1. gaseous cyclo[CH(CH3)CH2CH2CH2CH2], 10 Pa in 100 Pa of N2: unimolecular rate theory on r2SCAN-D4//PBE0-D3(BJ) (remark: the same calculation in ωB97M-V missed its lab check on main-group rates; faster routes may be missing) log10 of the upper-bound overall first-order rate of one-step unimolecular decomposition in s⁻¹ at 100 °C -25.8, log10 of the upper-bound overall first-order rate of one-step unimolecular decomposition in s⁻¹ at 200 °C -16.3, log10 of the upper-bound overall first-order rate of one-step unimolecular decomposition in s⁻¹ at 300 °C -10.0, log10 of the upper-bound overall first-order rate of one-step unimolecular decomposition in s⁻¹ at 400 °C -5.7, temperature at which the upper bound on the total single-step unimolecular decomposition rate constant reaches 0.01 s⁻¹ 515 °C
2. O vacancy near the interface of SiO2 on Si0.75Ge0.25(001) at the in-plane lattice constant of Si, 0.1 Å into the amorphous SiO2 from interface 1, total charge 0, reaction: Si-Si + HF → Si-F + H-Si: r2SCAN (remark: one path at one site in one model; not checked against measurements) activation barrier in the forward direction 1.60 eV, activation energy of the reverse reaction 2.90 eV, reaction energy -1.30 eV